Simulation summary

According to GAM, Y2MnZrS6 (yttrium manganese zirconium sulfide) (No. 146) (spins parallel) has a net spin moment of 0.50 μB per atom.
According to evGW0@r2SCAN, SrLa2SnO6 (strontium lanthanum tin oxide) (No. 148) has a calculated minimum vertical band gap of 6.440 eV.
According to DFT (r2SCAN), intermetallic Ru3AgCu4 (No. 8) has a ΔH_f of 0.30 eV per atom.
At the HSE06@PBE level, defect chalcopyrite CdAl2Te4 (No. 82) shows a calculated energy band gap of 2.39 eV.